Formula  Symmetry  Theory  Mean Li–neighbor distance (14 nearest neighbors) [angstrom]
Li3Ca3Zn5Sn  Imm2  GGA-PBEsol  3.189